Simulation summary

compound & space group & theory & remark & average distance d$_{avg}$ from Pd to the 6 nearest atoms [angstrom] \\
\hline
SrZnPd$_4$ & Cmmm & DFT-r2SCAN & - & 2.693 \\
Ni2PdO4 & Cmmm & DFT-r2SCAN & not the ground state & 1.995 \\
PdPt$_2$TeS$_4$Se & P1 & r²SCAN+D3(BJ) & - & 2.472 \\